| compound | space group | system | method | remark | result |
|---|---|---|---|---|---|
| GaSb3Te6 | - | isolated sheet | DFT-HSE06 | doubtful: the step to a band edge, which was taken from another method's bands, may not hold here | electron affinity χ 4.87 eV |
| Cr2F6KTl | Fm-3m | +3% (001) biaxial strain, out-of-plane dimension fixed | DFT (LDA) | - | calculated Eg 0.00 eV |
| CoGe2IrMn2 | P-6m2 | - | DFT-r2SCAN | - | total magnetic moment per atom 1.43 μB/atom |
| InN6Sc5 | C2/m | +1% (001) biaxial strain, out-of-plane dimension fixed | DFT-PBE | doubtful | strain-induced change in total energy 3.087 meV/atom |